First-principles data

We ran LDA on cadmium incorporated on the zinc sublattice in Zn2Sn2PAs3 (space group C2) (1 of 12 replaced) and found that its theoretical gap between filled and empty levels is 0.000 eV.
We ran r2SCAN+D3(BJ)-ATM on neutral interstitial cadmium in Cd3SSe2 (space group P63mc) (periodic cell with 48 atoms) and found that its theoretical gap between filled and empty levels is 0.000 eV.
When a neutral Ge vacancy (site 1 of 14) in Ge7Si (space group Pm) (32-atom cell) is calculated with HSE (remark: doubtful: the moment doesn't fit the electron count, so bands are partly filled on this k-mesh), the theoretical gap between filled and empty levels is 0.000 eV, the net spin moment of the cell is 0.750 μB and the largest spin moment on one atom is 0.130 μB.
When titanium incorporated on the aluminum sublattice (site 6 of 6) in Al6As5Sb (space group P3m1) (1 of 24 replaced) is calculated with HSE03, the theoretical gap between filled and empty levels is 0.803 eV, the net spin moment of the cell is 1.004 μB and the largest spin moment on one atom is 0.924 μB.